Computed values

BEEF-vdW on rescaled rev-vdW-DF2 geometries run on N in place of one Ti atom 0.4 Å below the Si/Ti-terminated TiSi(210) surface, axes b < c < a, N relaxes off the site (remark: the same calculation in rev-vdW-DF2 missed its lab check on pure metals) finished: E_subst for N replacing Ti, with μ(N) = E(NH3, gas) − (3/2)E(H2, gas) and μ(Ti) = E(solid Ti) per atom = 2.94 eV, E_seg (vs. equivalent site 5.1 Å deep, negative when this site is preferred) = -1.14 eV
r2SCAN+rVV10 run on 180° domain wall on the (010) plane of Pca2_1 HfO2, no reversal of the tetragonal pattern, polar layers displaced by half a cell, a strained 0% and b strained -3% in the plane normal to the polar axis (remark: not checked against measurements) finished: calculated energy gap (of a single domain, on the supercell's k-mesh) = 4.9 eV, calculated energy gap (with the walls, on the supercell's k-mesh) = 4.9 eV, E_VBM − E_VBM(single domain) = 0.07 eV, conduction band minimum relative to that of a single domain = 0.02 eV
ωB97M-V//r2SCAN+rVV10 run on dried amorphous SiO2, with strained, exposed Si and 1.4 free OH per nm², SiHCl3 adsorbed, 1.45 nm² cell (remark: not checked against measurements; one patch of a glass that a learned potential made; the slab has a lower form) finished: E_ads of the molecule (negative = bound) = -0.63 eV
r2SCAN + T-matrix and Boltzmann transport run on zincblende GeSi, Pd substituting for Ge, ordered structure, neutral charge state, defect concentration 1×10²⁰ cm⁻³ (remark: this method missed its lab check; rough, as its electronic state depends on the k-points; the real, disordered material conducts heat much less well; rough, as an atom is too loosely held to be harmonic) finished: average inverse phonon lifetime due to defects at 0.5 THz = 10 ns⁻¹, average inverse phonon lifetime due to defects at 1 THz = 130 ns⁻¹, average inverse phonon lifetime due to defects at 1.5 THz = 41 ns⁻¹, average inverse phonon lifetime due to defects at 2 THz = 120 ns⁻¹, average inverse phonon lifetime due to defects at 3 THz = 94 ns⁻¹, average inverse phonon lifetime due to defects at 4 THz = 82 ns⁻¹
scalar-relativistic r2SCAN run on Ge + Pb system (two neutral atoms in free space), unrestricted formalism, lowest electronic state obtained finished: ⟨S²⟩ at 1.4 Å = 0.00, ⟨S²⟩ at 1.5 Å = 0.00, ⟨S²⟩ at 1.6 Å = 0.00, ⟨S²⟩ at 1.8 Å = 0.00, ⟨S²⟩ at 2 Å = 2.01, ⟨S²⟩ at 2.2 Å = 2.01
HISS run on interstitial H near the interface of amorphous HfO2 on amorphous InGaZn4O7, 2.7 Å into the amorphous HfO2 from interface 1, bonded to 1 O at charge +1, bonded to 1 Ga + 1 Zn at charge -1 (remark: one site in one model; a metastable level in HSE06; its depth differs with its charge; the same calculation in HSE06 missed its lab check) finished: thermodynamic charge-state transition energy (0/-1) measured from the valence band top of amorphous InGaZn4O7 = 1.86 eV
rev-vdW-DF2 run on (CH3)3CNH2 adsorbed on Ir(111) finished: d_min(N–Ir), adsorbate N to surface Ir = 2.18 angstrom, maximum C–C bond distance in the adsorbate = 1.54 angstrom, d_C–N of the adsorbed species = 1.51 angstrom
rev-vdW-DF2 run on AlH2F adsorbed on Al/Ni-terminated NiAl(110) finished: ΔZPE_ads = 0.05 eV, net QTAIM charge on the adsorbate = -0.05 e, change in work function due to adsorption of one adsorbate per 0.94 nm² = 0.13 eV, highest unscaled harmonic adsorbate frequency ω_max = 1905 cm-1
PBEsol + dilute-defect thermodynamics run on dihafnium silicide (I4/mcm), antisite Si on the Hf sublattice (remark: not checked against measurements) finished: apparent activation energy of defect formation at 300 °C in the perfectly stoichiometric compound = 2.58 eV, apparent activation energy of defect formation at 300 °C for a 0.2 at.% Hf excess = 6.03 eV, apparent activation energy of defect formation at 300 °C for a 0.2 at.% Si excess = 0.00 eV
LC-ωPBE-D3(BJ)/SMD//B3LYP-D4 run on the aqueous cleavage of the Sn-O bond of Sn(OH)3-OSn(OH)3 (a cluster model of SnO2) by F⁻, 1 further explicit water, etchant at 1 mol/L, a path on which the metal first binds the new group (remark: this method missed its lab check; the metal has fewer neighbors than in many solids, so may react far more easily than its film; the metal may hold too few waters; with so few waters the separated reactants lie too high, so the etchant seems too reactive; ωB97M-V's barriers on metals are below measured ones; forms with a further bridge, which can be much lower, were left out) finished: ΔG‡ at 25 °C (maximum rise in G from the reactants or any prior minimum) = 70.0 kJ mol⁻¹, log10 of the Eyring rate constant per bond (s⁻¹) at 25 °C and 1 M etchant = 0.5
r2SCAN+rVV10//rev-vdW-DF2 run on Si2H6 adsorbed on Mo(110) precovered with 7.1 F per nm², 1.12 nm² cell (remark: the same calculation in rev-vdW-DF2 missed its lab check on clean surfaces; the layer rearranges into a higher form than its reference, and a lower one may exist; an adsorbate has partly split; an adsorbed state may be short-lived; it may split as it lands) finished: adsorption energy (negative values indicate binding) = -3.09 eV
DD-PBE0 on HSE06 geometries run on silicon, Zn-Fe pair (Zn_Si–Fe_i), charge -1, spin 3/2, about C3v symmetry, nucleus: Si with 4 Si at 2.34 to 2.36 Å, 4.8 Å from the atom with the most spin, mean of 3 alike finished: Voronoi atomic spin population ρ = 0.010 electrons
ωB97M-V//PBE0-D3(BJ) run on gas-phase reaction Ge(NEtMe)4 + H2S → Ge(NEtMe)3(SH) + HNEtMe (remark: not checked against measurements) finished: enthalpy of reaction at 298 K = -26.6 kJ mol⁻¹, Gibbs free energy of reaction at 298 K and 1 bar = -42 kJ mol⁻¹, Gibbs free energy of reaction at 500 K and 1 bar = -54 kJ mol⁻¹, Gibbs free energy of reaction at 700 K and 1 bar = -65 kJ mol⁻¹
r2SCAN+rVV10 run on one Ca atom on free-standing monolayer 1H-MoS2 with a 21.8° tilt boundary of pentagons and heptagons, with S-S bonds, where it lands finished: net Bader charge of Ca = 1.52 e, shortest Ca–S interatomic distance = 2.63 angstrom
RPBE//r2SCAN+rVV10 run on clean TiN(100) surface, reaction BuNH2 → C4H10N* + H* (by C-H scission, on the surface's metal atoms; BuNH2 = butylamine), surface cell area 1.16 nm² (remark: r2SCAN+rVV10 missed its lab check on barriers) finished: ΔE‡ (from the adsorbed state) = 2.02 eV, energy of the transition state with respect to the separated reactants = 1.98 eV
rev-vdW-DF2//r2SCAN+rVV10 run on ZnEt2 adsorbed on amorphous Al2O3 with 7.2 OH per nm², coverage 0.45 per nm², reacted: split into ZnC2H5 (on O) and C2H5 (on Al), 1 Zn-C bond opened (remark: not checked against measurements; one small patch, and a learned potential made the glass; the surface is metastable, as it has a lower form; other products may be lower) finished: energy of reactive adsorption from the gas phase, negative for exothermic adsorption = -1.14 eV
HSE06 run on 3C-silicon carbide, Ge in an interstitial position, lowest-energy state along the hop path (remark: a rival form or path lies close; not checked against measurements) finished: algebraically smallest eigenvalue of P_ij, the elastic dipole tensor, in the 0 charge state (positive if the crystal expands) = 17.6 eV, second-largest principal component of the elastic dipole tensor for charge state 0 (positive if the defect expands the lattice) = 36.1 eV, P_1 in the 0 charge state (elastic dipole principal values ordered P_1 ≥ P_2 ≥ P_3, positive for dilatation of the crystal) = 49.3 eV
scalar-relativistic ωB97M-V run on K + Os system (two neutral atoms in free space), lowest-energy electronic solution found, classical scattering integral over the repulsive part of the pair potential, energy as E_CM (remark: not checked against measurements) finished: momentum-transfer cross section at 100 eV = 4.21 Å², momentum-transfer cross section at 300 eV = 2.65 Å², momentum-transfer cross section at 1000 eV = 1.46 Å², momentum-transfer cross section at 3000 eV = 0.762 Å²
HSE06 (relaxed in HSE06) run on chlorine substituting for oxygen in amorphous InGaZnO4 generated with a cooling rate of 3 K/ps, n-type limit (E_F at the CBM), references ½Cl2 and ½O2 (remark: a learned potential made the glass; not checked against measurements) finished: standard deviation of the defect formation energy across sites (q = +1) = 0.63 eV
PBE0-D3(BJ)//ωB97X-D3(BJ) run on the gas-phase dissociative electron attachment e⁻ + NbF5(C2H4) → NbF4(C2H4)⁻ + F (remark: not checked against measurements) finished: thermochemical reaction threshold ΔE(0 K) = 2.50 eV
PBEsol ΔSCF on r2SCAN+rVV10 geometries run on uncovered (111) face of rhodium, surface Rh atom (bonded to 9 Rh, and to Se of the adsorbate; 0.1 Å above the adsorbate-free surface's top heavy atom) beside reacted H2Se (split into Se (on Rh) and 2 × H (on Rh)), adsorbate coverage of 1.01 per nm² (remark: its lab check passed, but had no case like this; other products may be lower) finished: Fermi-referenced Rh 3d5/2 XPS binding energy calibrated to a single measured peak = 307.05 eV, Rh 3d5/2 relative binding energy (substrate line set to zero) = -0.16 eV
TASK on r2SCAN+rVV10 geometries run on 2H-WS2 (P63/mmc) with Ta on 4.17% of the W sites (7.7×10²⁰ cm⁻³), bulk layered crystal, periodic array of neutral dopants, at the undoped r2SCAN+rVV10 lattice, no spin-orbit coupling (remark: not checked against measurements) finished: E_VBM − E_F of the pure host at equal hole concentration with a homogeneous compensating background charge = 0.440 eV
rev-vdW-DF2//r2SCAN+rVV10 run on clean (110) facet of W, (cyclopentadienyl)tris(dimethylamido)hafnium adsorbed on a full inhibitor layer of benzotriazole (bound by benzotriazole → C6H5N3*; 2.0 per nm²), less one molecule per cell,, surface cell area 1.48 nm² (remark: not checked against measurements) finished: E_ads of the molecule (negative = bound) = -2.05 eV
rev-vdW-DF2 run on Ge(111) covered with adsorbed H, band of the rock of AsH2 bonded to Ge (one mode per cell) at the reacting site after the step AsH3(g) + H* → AsH2* + H2(g) (at a surface Ge atom), 1.2 nm² surface cell (remark: the product may have lower forms) finished: wave number (harmonic) = 587 cm-1
r2SCAN run on Si vacancy (V_Si) near the interface of a coherent Si0.75Ge0.25 film on Si(001), 0.7 Å into Si0.75Ge0.25 from interface no. 1, site having 1 Ge and 3 Si atoms as bonding partners (remark: one site in one model; the same calculation in HSE06 missed its lab check) finished: defect effective U parameter centered on charge state +1 = 0.05 eV, defect effective U parameter centered on charge state 0 = 0.47 eV, defect effective U parameter centered on charge state -1 = 0.20 eV
r2SCAN+rVV10 run on initially bare Al(100), after adsorbing 18.9 H per nm², reaction H(g) → H(surface), 1.27 nm² cell (remark: this method missed its lab check) finished: coverage-averaged reaction energy, 0 → this coverage = -2.38 eV
HSE06 on r2SCAN geometries run on amorphous In-Ga-Zn oxide (In:Ga:Zn = 1:3:2), Zn atom (bonded to 5 O at 1.94 to 2.41 Å), defect-free, quenched sample 5 (remark: such values missed their lab check; a learned potential made the glass) finished: QCC C_Q for Zn-67 = 20.6 MHz
ωB97M-V//PBE0-D3(BJ) run on gas-phase reaction Ta(CH3)3Cl2 → Ta(CH3)Cl2 + C2H6 (remark: not checked against measurements; spin-contaminated; a ground state's spin is unsure) finished: enthalpy of reaction at 298 K = 156.6 kJ mol⁻¹
scalar-relativistic r2SCAN run on Ti + La system (two neutral atoms in free space), lowest-energy electronic solution found, classical scattering integral over the repulsive part of the pair potential, energy as E_CM (remark: not checked against measurements) finished: momentum-transfer cross section at 100 eV = 4.47 Å², momentum-transfer cross section at 300 eV = 2.79 Å², momentum-transfer cross section at 1000 eV = 1.46 Å², momentum-transfer cross section at 3000 eV = 0.763 Å²
r2SCAN+rVV10 run on free-standing (0001) film of 9 cation layers cut from layered hexagonal (P63/mmc) AlN, indices in the a, b, c = 3.3, 3.3, 4.1 Å setting, adsorbate-free (remark: not checked against measurements) finished: surface energy per unit area (mean of both faces) = 1.2 J m⁻², excess energy over wurtzite bulk (P63mc) = 364.7 meV per cation, energy of the crystal that it was cut from relative to the bulk wurtzite (P63mc) phase = 211.8 meV per cation, absolute vacuum-level difference between the two surfaces = 0.00 eV
RPBE//rev-vdW-DF2 run on the reaction BH2I* → BH2* + I* on Cu(111) (remark: no saddle, as the path falls straight to the products; a reactant or product has no intact minimum) finished: maximum energy along the proposed reaction path, relative to the gas-phase reactant = -0.52 eV
r2SCAN with a full core hole run on amorphous oxide with a metal composition of In:Ga:Zn = 1:2:1, O atom (neighbours Zn at 1.93 Å (which has 4 O), In at 2.04 Å (5 O), In at 2.20 Å (6 O)), melt-quench model no. 1, without defects, 1 eV smearing, energy calibration from the experimental ZnO peak position (remark: such values missed their lab check; a learned potential made the glass) finished: X-ray absorption onset E_onset at the O K edge (0.25 Mb criterion) = 531.06 eV, O K-edge XAS centroid (528–548 eV) = 538.20 eV, oxygen K-edge absorption peak energy (1st of 3 peaks) = 533.7 eV, absorption peak position E_peak at the O K edge (peak 2 of 3) = 538.6 eV, photon energy at the 3rd of 3 O K-edge absorption maxima = 541.4 eV